At the r2SCAN level, rhombohedral CuNiSeS (R3m) shows a log moment slope with log volume of 3.56 and a hydrostatic bulk modulus of 76.8 GPa.
According to r2SCAN+rVV10, orthorhombic GdTeI (Pmmn) has an electron mass within layers of 1.5 m_e, an electron density of states mass of 2.7 m_e, an effective density of conduction states at 300 K of 1.1e+20 per cm³, a distance to the next conduction band of its spin of 0.00 eV, a hole mass of 0.66 m_e and a hole mass within layers of 0.44 m_e.